- ZnO (space group P63mc), I1 stacking fault on (0001), under 2% compressive biaxial strain in the plane: HSE06 on r²SCAN geometries step in an electron's potential energy across the fault (going towards the cation face) -0.063 eV
- cubic SiC (space group #216), CTB on (111), twin related by rotation about the plane normal, not by reflection: HSE06 on r²SCAN geometries step in an electron's potential energy across the fault (going towards the cation face) 0.130 eV